{"formula": "amorphous organosilicate dielectric (SiCOH) averaging 0.67 methyl groups per silicon atom (simulated as Si₂₇C₁₈O₄₅H₅₄)", "case": "one N2 molecule, at the bottleneck of one simulation cell, centered 1.9 Å from the nearest atom of the unperturbed glass, shortest guest–host contact N···H 2.29 Å", "xc": "r²SCAN+rVV10", "remark": "the glass is a bond-switching model", "hop length [Å]": 8.6, "maximum displacement of any glass atom between the initial and final states of the hop [Å]": 0.4, "diffusion barrier of that individual hop from its less stable site, with coarser settings [eV]": 0.69, "migration energy Em for that individual jump from its deeper side, computed with coarser settings [eV]": 0.73}
{"formula": "Ruddlesden-Popper Sr3Ti2O7 with 2 Ba for Sr in 2 formula units", "case": "lowest arrangement found, stress-free, space group I4/mmm, the ideal Ruddlesden-Popper cell's axes a ≤ b", "xc": "r²SCAN+rVV10", "remark": "this method missed its lab check", "soft-mode frequency along the a axis [cm-1]": 80, "soft-mode frequency ωs in the b direction [cm-1]": 80, "polar soft-mode frequency ωSM along c [cm-1]": 210, "soft-mode fraction of the ionic dielectric constant along a": 0.50, "b-axis soft-mode contribution normalized to the b-axis ionic dielectric constant": 0.50, "soft-mode fraction of the ionic dielectric constant along c": 0.26}
{"formula": "clean (001) face of TiSi₂ in the C54 structure", "case": "surface Ti atom (bonded to H and 8 Si, and to P of the adsorbate; level with the adsorbate-free surface's top heavy atom) beside reacted PH3 (split into PH2 (on Si and Ti) and H (on Si and Ti)), adsorption density 0.64 nm⁻²", "xc": "RPBE ΔSCF on r²SCAN+rVV10 geometries", "remark": "its lab check passed, but had no case like this; the thin slab distorts; the surface is metastable, as it has a lower form; its calibration, in a metal, may not carry over; other products may be lower", "Ti 2p3/2 XPS peak position on a Fermi-referenced binding-energy scale calibrated with one measured line [eV]": 453.85}
{"formula": "monoclinic Ga₂O₃", "case": "gallium–oxygen divacancy, charge 0, spin 1/2, on the Ga site with 4 O at a mean 1.84 Å and the O site with 3 Ga at a mean 1.91 Å, about Cs symmetry, nucleus: Ga with 6 O at 1.96 to 2.03 Å, part of the defect, 3.67 Å from the atom with the most spin", "xc": "DD-PBE0 on HSE06 geometries", "⁶⁹Ga quadrupole coupling constant [MHz]": 18.8, "spin-up minus spin-down electron count in the atom's Voronoi cell [electrons]": 0.000}
{"formula": "InGaZnO₄ (amorphous, low density, 4.75 g/cm³)", "case": "In atom (bonded to 6 O at 2.08 to 2.39 Å), sample 2, generated by quenching, no defect introduced", "xc": "LAK on r²SCAN geometries", "remark": "such values missed their lab check, which had only other elements; a learned potential made the glass; the sign means little, as η is near 1", "C_Q(¹¹⁵In) [MHz]": 294}
{"formula": "bare W(110) slab", "case": "C atom (in C3H9Si; bonded to 3 H and Si) of reacted SiMe3Cl (split into C3H9Si (on W) and Cl (on W)), adsorption density 0.88 nm⁻²", "xc": "PBEsol ΔSCF on r²SCAN+rVV10 geometries", "remark": "its lab check passed, but had no case like this; other products may be lower", "C 1s XPS peak position on a Fermi-referenced binding-energy scale calibrated with one measured line [eV]": 283.80}
{"formula": "a free-standing (111) film of 5 cation layers cut from polar orthorhombic (Pca21) Hf0.5Zr0.5O2", "case": "polar axis c, Hf and Zr in alternate planes, with 2 × (F⁻ added on the positive face and O replaced by F on the negative face) per 45 Å² cell", "xc": "r²SCAN+rVV10", "remark": "not checked against measurements; it may have no barrier to the lower form; only metastable", "projection of the mid-slab polar displacement onto its bulk direction, normalized by the bulk magnitude [%]": 181, "mid-film cation–anion polar displacement (in-plane magnitude) [Å]": 0.419, "cation off-centering with respect to the anion sublattice in the middle of the film, toward the positive face [Å]": 0.315}
{"formula": "H at the Σ3 (112)[1-10] symmetric tilt grain boundary in fcc Rh", "case": "one solute atom per 0.71 nm²", "xc": "GGA-PBEsol", "remark": "only its sign in r2SCAN was checked against measurements", "Δ(2γ_int) per solute atom in the Rice-Wang model, solute at its most stable site on either fracture surface (negative = embrittling) [eV]": -0.57}